Calculated properties

Formula & Case & Functional & Remark & Result \\
\hline
thermal ALD of Rh on Rh(111) from Rh(acac)3, then NH3 & doses: 10 Pa for 2 s then 100 Pa for 10 s, with 5 s purges, acac: acetylacetonate & a mean-field microkinetic model on r²SCAN+rVV10//rev-vdW-DF2 (worse than guessing on published processes) & this model missed its lab check; the model has no sink for the precursor's carbon, so any that stays limits growth; the slab's lower magnetic state isn't used; self-limited growth & net Rh gain per ALD cycle at a substrate temperature of 400 °C 1.1 atoms/nm² \\
thermal ALD of RhSi on Si-terminated MnP-type RhSi(011) (axes b < a < c) from [RhCl(CO)2]2, then SiH3Cl & doses: 10 Pa for 2 s then 100 Pa for 10 s, with 5 s purges & a mean-field microkinetic model on optB88-vdW//rev-vdW-DF2 (worse than guessing on published processes) & this model missed its lab check; growth from the precursor alone may be false; the model has no sink for the precursor's carbon, so any that stays limits growth; some by-products' volatility is assumed; saturation is unsure, as dense layers rebuild the surface; unlimited, CVD-like growth from an endless supply of gas; the amount may depend on the film's assumed reach & net Rh gain per ALD cycle at a substrate temperature of 400 °C 41 atoms/nm²; net Si gain per ALD cycle at a substrate temperature of 400 °C 55 atoms/nm² \\